Calculated properties

compound  system  functional  remark  result
an isolated pair of neutral Cl and Xe atoms  lowest electronic state found, head-on collision, by centre-of-mass energy  scalar-relativistic LDA  not checked against measurements  distance of closest approach at 1000 eV 0.592 Å; distance of closest approach at 3000 eV 0.3988 Å
an isolated pair of neutral Ni and Y atoms  lowest electronic state found, head-on collision, by centre-of-mass energy  scalar-relativistic LDA  not checked against measurements  distance of closest approach at 1 eV 1.557 Å; distance of closest approach at 3 eV 1.506 Å; distance of closest approach at 10 eV 1.389 Å; distance of closest approach at 30 eV 1.223 Å; distance of closest approach at 100 eV 1.000 Å; distance of closest approach at 300 eV 0.797 Å
isolated system of one neutral rhodium atom and one neutral iridium atom  lowest electronic state found, head-on collision, by centre-of-mass energy  scalar-relativistic Hartree-Fock  not checked against measurements; lacks spin-orbit coupling, which matters here  distance of closest approach at 3 eV 1.977 Å; distance of closest approach at 10 eV 1.703 Å; distance of closest approach at 30 eV 1.444 Å; distance of closest approach at 100 eV 1.185 Å
Cl–Cl pair (neutral atoms, isolated)  lowest electronic state found, head-on collision, by centre-of-mass energy  scalar-relativistic ωB97M-V  not checked against measurements  distance of closest approach at 1 eV 1.578 Å; distance of closest approach at 3 eV 1.511 Å; distance of closest approach at 10 eV 1.370 Å; distance of closest approach at 30 eV 1.186 Å; distance of closest approach at 100 eV 0.946 Å; distance of closest approach at 300 eV 0.683 Å
isolated system of one neutral helium atom and one neutral germanium atom  lowest electronic state found, head-on collision, by centre-of-mass energy  scalar-relativistic MP2  not checked against measurements  distance of closest approach at 1 eV 1.643 Å; distance of closest approach at 3 eV 1.340 Å; distance of closest approach at 10 eV 1.052 Å; distance of closest approach at 30 eV 0.819 Å; distance of closest approach at 100 eV 0.579 Å; distance of closest approach at 300 eV 0.381 Å
isolated system of one neutral krypton atom and one neutral molybdenum atom  lowest electronic state found, head-on collision, by centre-of-mass energy  scalar-relativistic LDA  not checked against measurements  distance of closest approach at 1000 eV 0.639 Å; distance of closest approach at 3000 eV 0.4596 Å
an isolated pair of neutral Nb and Ru atoms  lowest electronic state found, head-on collision, by centre-of-mass energy  scalar-relativistic PBE0  not checked against measurements  distance of closest approach at 1 eV 1.609 Å; distance of closest approach at 3 eV 1.564 Å; distance of closest approach at 10 eV 1.466 Å; distance of closest approach at 30 eV 1.317 Å; distance of closest approach at 100 eV 1.106 Å; distance of closest approach at 300 eV 0.902 Å
isolated system of one neutral silicon atom and one neutral argon atom  lowest electronic state found, head-on collision, by centre-of-mass energy  scalar-relativistic PBE0  not checked against measurements  distance of closest approach at 1 eV 2.071 Å; distance of closest approach at 3 eV 1.799 Å; distance of closest approach at 10 eV 1.500 Å; distance of closest approach at 30 eV 1.236 Å; distance of closest approach at 100 eV 0.941 Å; distance of closest approach at 300 eV 0.651 Å
isolated system of one neutral technetium atom and one neutral lutetium atom  lowest electronic state found, head-on collision, by centre-of-mass energy  scalar-relativistic MP2  not checked against measurements; less sure, as one determinant describes the pair poorly; far from CCSD(T), as second order isn't enough  distance of closest approach at 1 eV 1.675 Å; distance of closest approach at 3 eV 1.610 Å
isolated system of one neutral titanium atom and one neutral lutetium atom  lowest electronic state found, head-on collision, by centre-of-mass energy  scalar-relativistic LDA  not checked against measurements  distance of closest approach at 1000 eV 0.610 Å; distance of closest approach at 3000 eV 0.4382 Å
isolated system of one neutral lanthanum atom and one neutral platinum atom  lowest electronic state found, head-on collision, by centre-of-mass energy  scalar-relativistic LDA  not checked against measurements; lacks spin-orbit coupling, which matters here  distance of closest approach at 1 eV 1.740 Å; distance of closest approach at 3 eV 1.704 Å; distance of closest approach at 10 eV 1.612 Å; distance of closest approach at 30 eV 1.459 Å; distance of closest approach at 100 eV 1.236 Å
isolated system of one neutral lithium atom and one neutral iridium atom  lowest electronic state found, head-on collision, by centre-of-mass energy  scalar-relativistic CCSD(T)  not checked against measurements; lacks spin-orbit coupling, which matters here  distance of closest approach at 1 eV 1.556 Å; distance of closest approach at 3 eV 1.424 Å; distance of closest approach at 10 eV 1.196 Å; distance of closest approach at 30 eV 0.970 Å; distance of closest approach at 100 eV 0.735 Å
isolated system of one neutral boron atom and one neutral rubidium atom  lowest electronic state found, head-on collision, by centre-of-mass energy  scalar-relativistic MP2  not checked against measurements  distance of closest approach at 1 eV 1.971 Å; distance of closest approach at 3 eV 1.727 Å; distance of closest approach at 10 eV 1.378 Å; distance of closest approach at 30 eV 1.098 Å; distance of closest approach at 100 eV 0.818 Å; distance of closest approach at 300 eV 0.572 Å
isolated system of one neutral cobalt atom and one neutral antimony atom  lowest electronic state found, head-on collision, by centre-of-mass energy  scalar-relativistic PBE0  not checked against measurements  distance of closest approach at 1000 eV 0.619 Å; distance of closest approach at 3000 eV 0.4458 Å
isolated system of one neutral copper atom and one neutral hafnium atom  lowest electronic state found, head-on collision, by centre-of-mass energy  scalar-relativistic MP2  not checked against measurements; lacks spin-orbit coupling, which matters here  distance of closest approach at 3 eV 1.733 Å; distance of closest approach at 10 eV 1.519 Å; distance of closest approach at 30 eV 1.306 Å
isolated system of one neutral hydrogen atom and one neutral vanadium atom  lowest electronic state found, head-on collision, by centre-of-mass energy  scalar-relativistic Hartree-Fock  not checked against measurements  distance of closest approach at 1 eV 1.219 Å; distance of closest approach at 3 eV 1.109 Å; distance of closest approach at 10 eV 0.892 Å; distance of closest approach at 30 eV 0.652 Å; distance of closest approach at 100 eV 0.4383 Å; distance of closest approach at 300 eV 0.2813 Å